{"compound": "ordered HfTe₁.₇₅S₀.₂₅", "system": "atomically thin sheet", "method": "PET-OMAD-S (machine-learned potential)", "remark": "doubtful: the cell and its end members may not have kept one structure", "energy of mixing from HfS2 and HfTe2 as such sheets [meV/atom]": 0.372}
{"compound": "HfTeS", "system": "sheet", "method": "DFT (r2SCAN)", "remark": "doubtful: the cell and its end members may not have kept one structure", "energy of mixing from HfS2 and HfTe2 as such sheets [meV/atom]": 20.68}